Formula, Space group, Functional, Remark, Mixing enthalpy with respect to Amm2 LaO2 and Amm2 YO2 [meV/atom]
LaO8Y3, #8, r2SCAN0, doubtful: it includes the strain energy of another functional's geometry, 5.888
La3O8Y, #8, r2SCAN0, doubtful: it includes the strain energy of another functional's geometry, -1.114